AB-type thermal ALD of Mo on Mo(110) (A = Mo(C6H6)(CO)3, B = 1,3-cyclohexadiene), doses: 10 Pa for 2 s then 100 Pa for 10 s, with 5 s purges, chd: 1,3-cyclohexadiene
functional: a mean-field microkinetic model on optB88-vdW//rev-vdW-DF2 (worse than guessing on published processes)
remark: this model missed its lab check; the model has no sink for the precursor's carbon, so any that stays limits growth; unlimited, CVD-like growth from an endless supply of gas, with solid C favoured; the precursor alone deposits more if its residues can form a compound
net number of Mo atoms deposited per unit area per cycle at 300 °C: 0.19 atoms/nm²